First-principles data

According to DFT (r2SCAN), YAgAu2 [Pmmn] has a ΔH_f of -0.65 eV atom⁻¹. At the DFT (r2SCAN) level, Y2TaC2 [C2/c] shows a ΔH_f of -0.57 eV atom⁻¹. According to r2SCAN+rVV10, NaLiTl2I4 [P2/m] has a ΔH_f of -1.04 eV atom⁻¹. According to DFT (r2SCAN), LaRu₂GaC [Cmcm, #63] has a ΔH_f of -0.42 eV atom⁻¹. At the DFT (r2SCAN) level, Ca₂Pd₃In [R3̄m, #166] shows a ΔH_f of -0.75 eV atom⁻¹. At the r2SCAN+U level, MgGe₂VO₆ [P2₁/c, #14] shows a ΔH_f of -2.23 eV atom⁻¹. According to DFT (r2SCAN), Ag₂ZnBi [P4/mmm, #123] has a ΔH_f of 0.11 eV atom⁻¹. According to DFT (r2SCAN), Zr₃Co₂Ir [Cmmm, #65] has a ΔH_f of -0.55 eV atom⁻¹. According to r2SCAN+rVV10, K2ThSeS2 [C2/m] has a ΔH_f of -1.94 eV atom⁻¹. According to DFT (r2SCAN), Mg3Ga2 [Immm] has a ΔH_f of -0.13 eV atom⁻¹. According to r2SCAN+rVV10, RaBiBS₄ [C2/m, #12] has a ΔH_f of -1.10 eV atom⁻¹. At the DFT (r2SCAN) level, Np₂AsH₂Se [P3̄m1, #164] shows a ΔH_f of -1.21 eV atom⁻¹.